Ga₂Al₂As₃Sb [R3m], (112̄0) surface, film thickness 8.3 Å by PBE => conduction band minimum below the vacuum level 4.01 eV
beta-germanium(IV) nitride, (0001) surface, film thickness 4.6 Å by PBEsol => conduction band minimum below the vacuum level 5.67 eV
SrCeO₃ (strontium cerium oxide) [P3m1], (112̄0) surface, film thickness 5.7 Å by HSE06 => conduction band minimum below the vacuum level 1.41 eV
WSeS (tungsten sulfide selenide) [C2/m], free-standing 2D crystal, thickness of 2 layers by r²SCAN+D3(BJ) => conduction band minimum below the vacuum level 3.76 eV
BaGa₂As₂ [P2₁/c], (010) surface, film thickness 4.9 Å by PBEsol => conduction band minimum below the vacuum level 2.94 eV
In₆SbAs₂P₃ [P31m], (101̄0) surface, film thickness 19.5 Å by r2SCAN => conduction band minimum below the vacuum level 4.16 eV
SnPtSe₄ [C2/m], free-standing 2D crystal, 1-layer slab by LDA => conduction band minimum below the vacuum level 4.81 eV
SnGe [Pmma], (001) surface, 6.2 Å film, hydrogen-capped by PBE => conduction band minimum below the vacuum level 4.21 eV